Computed values

SiHS [I41] | DFT (r2SCAN) | net spin moment: 0.00 μB/atom
ZnPdZr2 [Fm-3m, #225] | DFT-PBE | enthalpy of formation: -0.37 eV per atom
BeCO3 [P4122, #91] | DFT (r2SCAN) | mass density: 2.27 g/cc | crystal binding energy relative to isolated atoms: 6.05 eV per atom
In3Mn2Li3O8 [P-4m2, #115] | r2SCAN+U | mean atomic volume: 10.8 Å^3/atom